DFT results

TiN(111), with a full layer of O in the places of the next N, after adsorbing 6.5 Cl per nm², reaction HCl(g) → Cl(surface) + 1/2 H2(g), 0.93 nm² surface cell
functional: rev-vdW-DF2//r2SCAN+rVV10
remark: not checked against measurements; a rebuilt layer, which a real surface needn't reach
integral reaction energy at this coverage, averaged from zero coverage: -0.61 eV